Calculations on the (100) surface of WMoS4 (space group Pmma) (against: TiO2) with r²SCAN+rVV10 yield a semilocal IP of 5.40 eV and a semilocal EA of 4.44 eV.
With r²SCAN+rVV10, we obtain for LiTlBa2Mg4W2O24P4(001) surface (space group C2) a semilocal IP of 9.75 eV and a semilocal EA of 6.82 eV.
Calculations on Ba2PCl(0001) surface (space group R-3m) with r²SCAN+rVV10 (remark: about 0.7 eV less on a face of like energy) yield a semilocal IP of 4.10 eV and a semilocal EA of 2.77 eV.
With r²SCAN+rVV10, we obtain for MnSbF9(0001) surface (space group P-3) (remark: about 0.6 eV less on a face of like energy) a semilocal IP of 10.10 eV and a semilocal EA of 7.18 eV.
With r²SCAN+rVV10, we obtain for MgB4(210) surface (space group Pnma) (remark: about 1.6 eV less on a face of like energy) a semilocal IP of 3.82 eV and a semilocal EA of 3.39 eV.
Calculations on SrBaAsF(102) surface (space group P-1) with r2SCAN (remark: about 0.9 eV less on a face of like energy) yield a semilocal IP of 2.73 eV and a semilocal EA of 0.99 eV.
With r²SCAN+rVV10, we obtain for the (010) surface of PbThO4 (space group Pca21) (remark: from the mean of two faces 2.5 eV apart; a learned potential puts a cut that couldn't be used 0.11 J/m² lower) a semilocal IP of 6.38 eV and a semilocal EA of 4.99 eV.
Calculations on PbSb2P6O22(0001) surface (space group R-3) with r²SCAN+rVV10 yield a semilocal IP of 10.33 eV and a semilocal EA of 9.24 eV.
With r²SCAN+rVV10, we obtain for the (010) surface of AgAuF4 (space group Cmc21) a semilocal IP of 7.34 eV and a semilocal EA of 5.98 eV.
Calculations on Li3As4O12(001) surface (space group P-1) with r²SCAN+rVV10 yield a semilocal IP of 9.62 eV and a semilocal EA of 6.47 eV.
Calculations on layered monoclinic GeSe2(001) surface with r²SCAN+rVV10 yield a semilocal IP of 6.04 eV and a semilocal EA of 4.18 eV.
With r²SCAN+rVV10, we obtain for alpha-V2O5(001) surface a semilocal IP of 8.91 eV and a semilocal EA of 6.86 eV. In the lab, V2O5 (Pmmn) shows an electron affinity of 6.46 eV.
Calculations on Au2BeO4(001) surface (space group P4/nmm) with r²SCAN+rVV10 yield a semilocal IP of 8.30 eV and a semilocal EA of 6.58 eV.
With r²SCAN+rVV10, we obtain for the (121) surface of orthorhombic LaGaO3 (space group Pnma) (remark: about 0.5 eV less on a face of like energy) a semilocal IP of 6.81 eV and a semilocal EA of 2.38 eV.
With r²SCAN+rVV10, we obtain for AlY2O4Cl(100) surface (space group Pbcm) a semilocal IP of 6.99 eV and a semilocal EA of 1.91 eV.
With r²SCAN+rVV10, we obtain for BiO4I(010) surface (space group Pca2_1) a semilocal IP of 6.20 eV and a semilocal EA of 3.38 eV.
With r²SCAN+rVV10, we obtain for MgLiB3C3(0001) surface (space group P6_322) a semilocal IP of 3.24 eV and a semilocal EA of 2.14 eV.
With r²SCAN+rVV10, we obtain for Tl2TeCl6(111) surface (space group Fm-3m) a semilocal IP of 6.62 eV and a semilocal EA of 4.04 eV.
Calculations on the (0001) surface of CaAl2S4 (space group R-3m) with r²SCAN+rVV10 yield a semilocal IP of 5.66 eV and a semilocal EA of 3.47 eV.
Calculations on KCsSe2(010) surface (space group Pmc2_1) with r²SCAN+rVV10 yield a semilocal IP of 2.50 eV and a semilocal EA of 0.98 eV.
With r²SCAN+rVV10, we obtain for Ti4Ga2NaKO12(100) surface (space group C2/c) a semilocal IP of 4.62 eV and a semilocal EA of 1.02 eV.
With r²SCAN+rVV10, we obtain for Al2GaCsAs2Te2(001) surface (space group I-4m2) a semilocal IP of 1.14 eV and a semilocal EA of -0.19 eV.
Calculations on YTl2Cs6Te4F23(110) surface (space group P2/m) with r²SCAN+rVV10 (remark: from the mean of two faces 0.3 eV apart; a learned potential puts a cut that couldn't be used 0.14 J/m² lower; the crystal distorts in a learned potential) yield a semilocal IP of 4.48 eV and a semilocal EA of 2.15 eV.
Calculations on the (110) surface of Ca2GeSiN4 (space group I-4) with r²SCAN+rVV10 yield a semilocal IP of 4.81 eV and a semilocal EA of 0.50 eV.
With r2SCAN, we obtain for GeSi2O6(100) surface (space group Pnma) (against: GaAs) a semilocal IP of 8.71 eV and a semilocal EA of 3.98 eV.
With r²SCAN+rVV10, we obtain for the (001) surface of BiMoO4Cl (space group C2/m) a semilocal IP of 8.21 eV and a semilocal EA of 6.72 eV.
Calculations on 6H-SiC(11-20) surface (atoms: as cut, against: water) with r²SCAN+rVV10 yield a semilocal IP of 5.99 eV and a semilocal EA of 3.63 eV. Experimentally, SiC (6H, P63mc) has an electron affinity of 3.8 eV. Experimentally, SiC (cubic, F-43m) has an ionisation energy of 7 eV (photoemission threshold).
Calculations on the (0001) surface of Mg2HfO4 (space group R-3m) with r²SCAN+rVV10 (remark: from the mean of two faces 1.9 eV apart) yield a semilocal IP of 6.51 eV and a semilocal EA of 1.89 eV.
With r²SCAN+rVV10, we obtain for HgBe6H12(21-31) surface (space group R-3) (against: Si) a semilocal IP of 6.32 eV and a semilocal EA of 2.24 eV.
Calculations on the (11-26) surface of TlCl3 (space group R-3c) with r²SCAN+rVV10 yield a semilocal IP of 8.28 eV and a semilocal EA of 6.98 eV.
With r²SCAN+rVV10, we obtain for the (001) surface of Ge3Se5F2 (space group P-1) a semilocal IP of 7.43 eV and a semilocal EA of 5.80 eV.
With r²SCAN+rVV10, we obtain for Cr2Li2O7(100) surface (space group P2_1/c) (remark: about 0.4 eV less on a face of like energy) a semilocal IP of 8.72 eV and a semilocal EA of 6.00 eV.